transition-state theory on r²SCAN+rVV10 with PBEsol's prefactor run on single Zr atom adsorbed on Pd(100) (remark: this method missed its lab check on barriers; the slab's magnetism may be an artefact) finished: Γ_hop per path in the easiest direction at 25 °C = 1.7e-09 s⁻¹, Γ_hop per path in the easiest direction at 100 °C = 3.2e-05 s⁻¹, Γ_hop per path in the easiest direction at 250 °C = 2.3 s⁻¹, Γ_hop per path in the easiest direction at 400 °C = 1200 s⁻¹